| compound | space group | theory | result |
|---|---|---|---|
| LiHf3N4 | I4/mmm | r²SCAN | density 11.18 g/cc; signed distance to the hull of all other phases (positive above) 13 meV atom⁻¹; energy of cohesion 6.83 eV atom⁻¹; DOS at the Fermi level 0.13 per eV per atom |
| TaGa2 | Cmcm | r²SCAN | density 11.08 g/cc; signed distance to the hull of all other phases (positive above) 23 meV atom⁻¹; energy of cohesion 4.78 eV atom⁻¹; DOS at the Fermi level 0.32 per eV per atom |
| SbSiTe3 | R-3 | r2SCAN+D4 | density 5.40 g/cc; signed distance to the hull of all other phases (positive above) -24 meV atom⁻¹ |
| ZrPd6Zn | P4/mmm | r²SCAN | density 10.77 g/cc; signed distance to the hull of all other phases (positive above) 10 meV atom⁻¹; energy of cohesion 4.59 eV atom⁻¹; DOS at the Fermi level 0.52 per eV per atom |
| Sc4Te5S | C2/m | r2SCAN+rVV10 | density 5.11 g/cc; signed distance to the hull of all other phases (positive above) 108 meV atom⁻¹; energy of cohesion 4.71 eV atom⁻¹; DOS at the Fermi level 0.19 per eV per atom |
| Mn4Fe3Al | R-3m | r²SCAN | density 6.76 g/cc; signed distance to the hull of all other phases (positive above) 147 meV atom⁻¹; energy of cohesion 3.76 eV atom⁻¹; DOS at the Fermi level 0.73 per eV per atom |
| Ruddlesden-Popper K3Zn2F7 | - | r²SCAN | density 3.66 g/cc; signed distance to the hull of all other phases (positive above) 0 meV atom⁻¹; energy of cohesion 3.83 eV atom⁻¹ |
| K2CdSnO4 | C2 | r2SCAN+rVV10 | density 4.52 g/cc; signed distance to the hull of all other phases (positive above) 68 meV atom⁻¹; energy of cohesion 3.90 eV atom⁻¹ |
| Nb5Al2C3 | R-3m | PBEsol | density 6.75 g/cc; signed distance to the hull of all other phases (positive above) -16 meV atom⁻¹; DOS at the Fermi level 0.32 per eV per atom |
| Sc3PbB | Pm-3m | r²SCAN | density 5.75 g/cc; signed distance to the hull of all other phases (positive above) -38 meV atom⁻¹; energy of cohesion 4.85 eV atom⁻¹; DOS at the Fermi level 0.22 per eV per atom |
| TiWCu | P4/nmm | PBEsol | density 11.42 g/cc; signed distance to the hull of all other phases (positive above) -8 meV atom⁻¹; DOS at the Fermi level 0.53 per eV per atom |
| Fe11Si5 | Pm-3m | r²SCAN | density 7.39 g/cc; signed distance to the hull of all other phases (positive above) 64 meV atom⁻¹; energy of cohesion 4.83 eV atom⁻¹; DOS at the Fermi level 0.53 per eV per atom |
| AgMg3Se4 | I-42m | r2SCAN+rVV10 | density 3.96 g/cc; signed distance to the hull of all other phases (positive above) 149 meV atom⁻¹; energy of cohesion 3.41 eV atom⁻¹; DOS at the Fermi level 0.63 per eV per atom |
| Mg2ZnSe2S | Cc | r²SCAN | density 3.54 g/cc; signed distance to the hull of all other phases (positive above) 39 meV atom⁻¹; energy of cohesion 3.44 eV atom⁻¹ |
| PtAg7 | Fm-3m | revTPSS | density 12.09 g/cc; DOS at the Fermi level 0.21 per eV per atom |
| Re3Fe13 | Amm2 | r²SCAN | density 10.91 g/cc; signed distance to the hull of all other phases (positive above) 50 meV atom⁻¹; energy of cohesion 5.15 eV atom⁻¹; DOS at the Fermi level 0.50 per eV per atom |